DFT results

crystal & system & functional & remark & result \\
\hline
amorphous multicomponent oxide with In, Ga and Zn cations in a mole ratio of 3:1:1 & O atom (bonded to 1 In and 2 Ga; 2.73 Å from the defect) at an O vacancy with one H 3.4 Å away (charge -1; as H on metal; the missing O was bonded to 2 In, 1 Ga and 1 Zn; the metals nearest to the vacant site are In at 1.9 Å, In at 1.9 Å, In at 2.5 Å, Zn at 2.5 Å and Ga at 3.3 Å) & HSE06 on r2SCAN geometries & such values missed their lab check; a learned potential made the glass; metals trap two of the electrons, and in HSE06 such forms are almost never as stable as charge +1 & quadrupole coupling C_Q of ¹⁷O 5.29 MHz \\
amorphous oxide of In and Zn in the atomic ratio 1:2 & O atom (bonded to 1 In and 3 Zn; 2.59 Å from the defect) at an O vacancy with one H 4.2 Å away (charge -1; as H on metal; the missing O was bonded to 2 In and 2 Zn; the metals nearest to the vacant site are In at 1.6 Å, Zn at 2.0 Å, Zn at 2.5 Å, In at 3.1 Å and Zn at 3.3 Å) & r2SCAN meta-GGA & such values missed their lab check; a learned potential made the glass; it may ionize in a larger cell; metals trap two of the electrons, and in HSE06 such forms are almost never as stable as charge +1; the sign means little, as η is near 1 & quadrupole coupling C_Q of ¹⁷O -2.43 MHz; field-gradient asymmetry η 0.92 \\
amorphous Ga-Zn oxide (Ga:Zn = 1:1) & O atom (bonded to 1 Ga and 3 Zn; 3.28 Å from the defect) at interstitial H (charge -1; as a hydroxyl; nearest metals Zn at 2.3 Å, Zn at 2.4 Å, Ga at 2.6 Å, Zn at 2.9 Å and Ga at 2.9 Å) & LAK on r2SCAN geometries & such values missed their lab check; a learned potential made the glass; metals trap two of the electrons; includes a lasting rearrangement of the glass & quadrupole coupling C_Q of ¹⁷O -2.44 MHz \\
amorphous In-Ga-Zn oxide (In:Ga:Zn = 1:4:1) & O atom (bonded to 3 Ga; 3.70 Å from the defect) at an O vacancy holding two H (charge +2; as one H on metal and a hydroxyl; the missing O was bonded to 2 Ga and 1 Zn; nearest metals Ga at 1.9 Å, Ga at 2.2 Å, Zn at 2.6 Å, Ga at 3.0 Å and Ga at 3.6 Å) & LAK on r2SCAN geometries & such values missed their lab check; a learned potential made the glass & quadrupole coupling C_Q of ¹⁷O 5.02 MHz \\
amorphous oxide of In and Zn in the atomic ratio 1:5 & O atom (bonded to 4 Zn; 2.88 Å from the defect) at an O vacancy holding two H (charge +2; as one H on metal and a hydroxyl; the missing O was bonded to 4 Zn; nearest metals Zn at 1.7 Å, Zn at 2.0 Å, Zn at 2.2 Å, Zn at 2.6 Å and In at 3.1 Å) & LAK on r2SCAN geometries & such values missed their lab check; a learned potential made the glass; includes a lasting rearrangement of the glass & quadrupole coupling C_Q of ¹⁷O 3.68 MHz \\
amorphous Ga-Zn oxide (Ga:Zn = 2:1) & O atom (bonded to 2 Ga and 1 Zn; 3.72 Å from the defect) at an O vacancy holding two H (charge 0; as two H on metals; the missing O was bonded to 2 Ga and 1 Zn; nearest metals Ga at 1.7 Å, Ga at 1.9 Å, Zn at 2.0 Å, Zn at 3.0 Å and Ga at 3.1 Å) & HSE06 on r2SCAN geometries & such values missed their lab check; a learned potential made the glass & quadrupole coupling C_Q of ¹⁷O 5.94 MHz \\
amorphous oxide of In and Zn in the atomic ratio 1:1 & O atom (bonded to 3 In and 1 Zn; 2.90 Å from the defect) at an O vacancy (charge +2; the missing O was bonded to 2 In and 2 Zn; nearest metals Zn at 2.1 Å, In at 2.3 Å, Zn at 2.5 Å, In at 3.0 Å and In at 3.6 Å) & r2SCAN meta-GGA & such values missed their lab check; a learned potential made the glass; includes a lasting rearrangement of the glass & quadrupole coupling C_Q of ¹⁷O 2.07 MHz; field-gradient asymmetry η 0.89 \\
amorphous oxide of In and Zn in the atomic ratio 2:1 & O atom (bonded to 4 In at 2.08 to 2.23 Å), defect-free, quenched sample 4 & LAK on r2SCAN geometries & such values missed their lab check; a learned potential made the glass & quadrupole coupling C_Q of ¹⁷O 1.50 MHz \\
amorphous oxide of In and Ga in the atomic ratio 1:2 & O atom (bonded to 3 Ga at 1.81 to 2.04 Å), defect-free, quenched sample 5 & r2SCAN with semicore states & such values missed their lab check; a learned potential made the glass & quadrupole coupling C_Q of ¹⁷O 5.62 MHz \\
amorphous multicomponent oxide with In, Ga and Zn cations in a mole ratio of 2:1:2 & O atom (bonded to 1 In, 1 Ga and 2 Zn; 3.26 Å from the defect) at an O vacancy holding one H (charge +1; as H on metal; the missing O was bonded to 1 Ga and 3 Zn; nearest metals Zn at 2.0 Å, Zn at 2.2 Å, Ga at 2.3 Å, Zn at 2.7 Å and Zn at 3.3 Å) & HSE06 on r2SCAN geometries & such values missed their lab check; a learned potential made the glass & quadrupole coupling C_Q of ¹⁷O -2.77 MHz \\
amorphous oxide of Ga and Zn in the atomic ratio 1:2 & O atom (bonded to 1 Ga and 3 Zn at 1.84 to 2.19 Å), defect-free, quenched sample 5 & LAK on r2SCAN geometries & such values missed their lab check; a learned potential made the glass & quadrupole coupling C_Q of ¹⁷O -1.88 MHz \\
amorphous In-Ga-Zn oxide (In:Ga:Zn = 3:2:1) & O atom (bonded to 1 In and 2 Ga; to 2 In and 2 Ga without the defect; 2.40 Å from the defect) at an O vacancy (charge +2; the missing O was bonded to 3 In and 1 Ga; nearest metals In at 2.3 Å, In at 2.4 Å, Ga at 2.4 Å, In at 2.5 Å and Ga at 3.7 Å) & HSE06 on r2SCAN geometries & such values missed their lab check; a learned potential made the glass & quadrupole coupling C_Q of ¹⁷O 3.89 MHz \\